DFT results

r2SCAN ΔSCF on r2SCAN+rVV10 geometries gives a C atom (bonded to H, 2 C and Ir; one of 5 alike) of intact adsorbed (1,3-cyclohexadiene)(methylcyclopentadienyl)iridium on clean Ir(111) (0.98 nm⁻² coverage) (remark: not checked against measurements; partly dissociated, with a bond stretched by over 18%) a core-level C 1s binding-energy shift (relative to C bonded to H, 2 C and Ir in gaseous Ir(MeCp)(chd), a mean over 5 such atoms, after adding the adsorbate-free surface's work function) of -0.29 eV, an initial-state part of the C 1s shift (relative to C bonded to H, 2 C and Ir in gaseous Ir(MeCp)(chd), a mean over 5 such atoms, after adding the adsorbate-free surface's work function) of 1.96 eV and a final-state (screening) part of the C 1s shift (relative to C bonded to H, 2 C and Ir in gaseous Ir(MeCp)(chd), a mean over 5 such atoms, after adding the adsorbate-free surface's work function) of -2.25 eV.
HSE06 ΔSCF on r2SCAN+rVV10 geometries predicts that a C atom (in C12H33HfN4; bonded to 3 H and C; C-C 1.52 Å) of reacted Hf(NEtMe)4 (turned into C12H33HfN4 (with H from the slab, on O)) on amorphous SiO$_{2}$ surface with OH at an areal density of 4.1 nm⁻² (0.69 nm⁻² coverage) (remark: not checked against measurements; one small patch, and a learned potential made the glass; the surface is metastable, as it has a lower form; other products may be lower) has a core-level C 1s binding-energy shift (relative to C bonded to 3 H and C in gaseous Hf(NEtMe)4) of 0.05 eV.
HSE06 ΔSCF on r2SCAN geometries gives P on C's site next to Sc on Si's site in 4H-SiC in P63mc (4H polytype, charge 0, on the C site with 4 Si at 1.89 Å and the Si site with 4 C at 1.88 to 1.89 Å, atom: C with 3 Si at 1.82 to 1.84 Å and 1 Sc at 2.08 Å, 2.1 Å from the defect) (remark: such values missed their lab check) a core-level C 1s binding-energy shift (relative to the same site in the perfect crystal) of -1.12 eV and a core-level C 1s binding-energy shift (relative to the mean over C's sites in the perfect crystal) of -1.14 eV.
PBEsol ΔSCF on r2SCAN geometries gives C on O's site next to Sr on Hf's site in HfZrO4 in Pc (polar orthorhombic phase, Hf and Zr in alternate (001) planes, charge -2, on the O site with 2 Hf at 2.12 to 2.24 Å and 2 Zr at 2.15 to 2.26 Å, atom: C with 1 O at 1.56 Å, 2 Zr at 2.10 to 2.32 Å, 1 Hf at 2.11 Å and 1 Sr at 2.54 Å, part of the defect) (remark: such values missed their lab check) a core-level C 1s binding-energy shift (relative to C on O's site at charge -2) of 2.15 eV.
PBEsol ΔSCF on r2SCAN+rVV10 geometries gives a C atom (bonded to 3 H and C; one of 8 alike) of intact adsorbed Ti(OiPr)4 on amorphous Al$_{2}$O$_{3}$ surface with OH at an areal density of 7.2 nm⁻² (0.45 nm⁻² coverage) (remark: not checked against measurements; one small patch, and a learned potential made the glass; the surface is metastable, as it has a lower form; a bond of the surface opens) a core-level C 1s binding-energy shift (relative to C bonded to 3 H and C in gaseous Ti(OiPr)4) of -0.09 eV.
r2SCAN ΔSCF on r2SCAN+rVV10 geometries gives a C atom (in C3NiO3; bonded to O and Ni, and to 3 W of the surface; one of 2 alike) of the adsorbed product of the step Ni(CO)4 → Ni(CO)3* + CO* on clean W(110) (0.88 nm⁻² coverage) (remark: not checked against measurements; the product may have lower forms) a core-level C 1s binding-energy shift (relative to C bonded to O and Ni in gaseous Ni(CO)4, after adding the adsorbate-free surface's work function) of -4.51 eV, an initial-state part of the C 1s shift (relative to C bonded to O and Ni in gaseous Ni(CO)4, after adding the adsorbate-free surface's work function) of -0.50 eV and a final-state (screening) part of the C 1s shift (relative to C bonded to O and Ni in gaseous Ni(CO)4, after adding the adsorbate-free surface's work function) of -4.01 eV.
r2SCAN ΔSCF on HSE06 geometries gives an added C atom (bonded to 4 C at 1.61 to 1.69 Å; 5.8 Å into the 4H-SiC from the interface at the Si face (0001) of 4H-SiC) at C on Si's site (charge 0; 5.8 Å into the 4H-SiC from the interface at the Si face (0001) of 4H-SiC) in a stack of SiO$_{2}$ on the basal planes of 4H-SiC (remark: atoms' shifts narrowly missed their lab check; one small model of the interface) a core-level C 1s binding-energy shift (relative to the mean line inside the 4H-SiC without the defect) of 3.27 eV.
r2SCAN ΔSCF on r2SCAN+rVV10 geometries gives a C atom (bonded to 3 H and C) of intact adsorbed HNEtMe on clean Rh(111) (1.01 nm⁻² coverage) (remark: not checked against measurements) a core-level C 1s binding-energy shift (relative to C bonded to 3 H and C in gaseous HNEtMe, after adding the adsorbate-free surface's work function) of -0.80 eV, an initial-state part of the C 1s shift (relative to C bonded to 3 H and C in gaseous HNEtMe, after adding the adsorbate-free surface's work function) of 1.54 eV and a final-state (screening) part of the C 1s shift (relative to C bonded to 3 H and C in gaseous HNEtMe, after adding the adsorbate-free surface's work function) of -2.34 eV.